{"compound": "beta-Si₃N₄", "system": "(Ti_Si + Hᵢ) complex, Cs geometry, charge q = 0", "method": "PBEsol at r2SCAN's lattice", "d(H–N) at the defect [Å]": 1.043}
{"compound": "wurtzite GaN", "system": "(Fᵢ + Hᵢ) complex, Cs geometry, charge q = 0", "method": "DFT (r2SCAN)", "d(H–N) at the defect [Å]": 1.008, "H···A distance (A = nearest acceptor faced by the defect H, here F) [Å]": 1.914, "d(F–H) at the defect [Å]": 1.914, "total spin magnetic moment [μB]": 0}
{"compound": "wurtzite AlN", "system": "(Zn_Al + Hᵢ) complex, trigonal C_3v center, charge q = 0", "method": "PBEsol at r2SCAN's lattice", "d(H–N) at the defect [Å]": 1.029}